Compound, Space group, Theory, Result
HfMoP, P-62m, r2SCAN, "plasma frequency ω_p 2.57 eV; r.m.s. Fermi speed 3.49 ×10⁵ m/s; interconnect figure of merit ρλ 27.6 ×10⁻¹⁶ Ω m²; lowest plasma frequency ω_p 2.12 eV; ω_p,max 3.31 eV; ρ_0λ along the best axis 16.9 ×10⁻¹⁶ Ω m²"
cubic LaCu5, F-43m, r2SCAN, plasma frequency ω_p 3.78 eV; r.m.s. Fermi speed 4.65 ×10⁵ m/s; interconnect figure of merit ρλ 17.2 ×10⁻¹⁶ Ω m²
tetragonal La5Ni2Si, I4/mcm, r2SCAN, "plasma frequency ω_p 2.39 eV; r.m.s. Fermi speed 2.95 ×10⁵ m/s; interconnect figure of merit ρλ 27.2 ×10⁻¹⁶ Ω m²; lowest plasma frequency ω_p 1.63 eV; ω_p,max 2.69 eV; ρ_0λ along the best axis 22.4 ×10⁻¹⁶ Ω m²"
orthorhombic V5Mo, Cmmm, r2SCAN, "plasma frequency ω_p 5.41 eV; r.m.s. Fermi speed 3.42 ×10⁵ m/s; interconnect figure of merit ρλ 6.25 ×10⁻¹⁶ Ω m²; lowest plasma frequency ω_p 4.44 eV; ω_p,max 6.36 eV; ρ_0λ along the best axis 4.56 ×10⁻¹⁶ Ω m²"
tetragonal MoCo8, I4/mmm, r2SCAN, "plasma frequency ω_p 4.33 eV; r.m.s. Fermi speed 2.90 ×10⁵ m/s; interconnect figure of merit ρλ 8.32 ×10⁻¹⁶ Ω m²; lowest plasma frequency ω_p 3.85 eV; ω_p,max 5.16 eV; ρ_0λ along the best axis 5.91 ×10⁻¹⁶ Ω m²"
Sr3PtSn2, Pnma, r2SCAN, "plasma frequency ω_p 2.19 eV; r.m.s. Fermi speed 2.91 ×10⁵ m/s; interconnect figure of merit ρλ 33.0 ×10⁻¹⁶ Ω m²; lowest plasma frequency ω_p 0.98 eV; ω_p,max 3.42 eV; ρ_0λ along the best axis 15.1 ×10⁻¹⁶ Ω m²"
tetragonal Ti4ZnGa11, P4mm, r2SCAN, "plasma frequency ω_p 3.84 eV; r.m.s. Fermi speed 5.62 ×10⁵ m/s; interconnect figure of merit ρλ 20.4 ×10⁻¹⁶ Ω m²; lowest plasma frequency ω_p 2.46 eV; ω_p,max 4.37 eV; ρ_0λ along the best axis 15.7 ×10⁻¹⁶ Ω m²"
tetragonal LaNiIrAs2, P4/nmm, r2SCAN, "plasma frequency ω_p 4.01 eV; r.m.s. Fermi speed 4.90 ×10⁵ m/s; interconnect figure of merit ρλ 15.8 ×10⁻¹⁶ Ω m²; lowest plasma frequency ω_p 2.24 eV; ω_p,max 4.66 eV; ρ_0λ along the best axis 12.1 ×10⁻¹⁶ Ω m²"